Simulation summary

| Formula | Symmetry | Case | Theory | Remark | Result |
|---|---|---|---|---|---|
| beta-gallium(III) oxide | C2/m, No. 12 | Ti substituting for Ga adjacent to Be substituting for Ga, charge 0, on the Ga site with 4 O at 1.84 to 1.87 Å and the Ga site with 6 O at 1.94 to 2.08 Å, atom: Be with 4 O at 1.61 to 1.87 Å, part of the defect | r2SCAN ΔSCF | such values missed their lab check, which had only other elements; functionals differ on Be's initial-state shifts | initial-state part of the Be 1s shift (relative to Be on Ga's site at charge -1) 0.58 eV; final-state (screening) part of the Be 1s shift (relative to Be on Ga's site at charge -1) 0.02 eV |
| ZB gallium arsenide | - | Sn substituting for Ga adjacent to Be substituting for Ga, charge 0, atom: Be with 4 As at 2.29 to 2.30 Å, part of the defect | r2SCAN ΔSCF | such values missed their lab check, which had only other elements; one k-point can split like atoms by about 0.3 eV; functionals differ on Be's initial-state shifts | initial-state part of the Be 1s shift (relative to Be on Ga's site at charge -1) 0.25 eV; final-state (screening) part of the Be 1s shift (relative to Be on Ga's site at charge -1) 0.01 eV |
| α-gallium nitride | - | Be substituting for Ga adjacent to As substituting for N, charge +1, atom: Be with 3 N at 1.68 to 1.74 Å and 1 As at 2.21 Å, part of the defect | r2SCAN ΔSCF | such values missed their lab check, which had only other elements; functionals differ on Be's initial-state shifts | initial-state part of the Be 1s shift (relative to Be on Ga's site at charge -1) 0.90 eV; final-state (screening) part of the Be 1s shift (relative to Be on Ga's site at charge -1) -0.10 eV |
| zinc-blende AlAs | F-43m | Be on Al's site next to a vacancy of As, charge +2, atom: Be with 3 As at 2.21 Å, part of the defect | r2SCAN ΔSCF | such values missed their lab check, which had only other elements; one k-point can split like atoms by about 0.3 eV; functionals differ on Be's initial-state shifts | initial-state part of the Be 1s shift (relative to Be on Al's site at charge -1) 1.13 eV |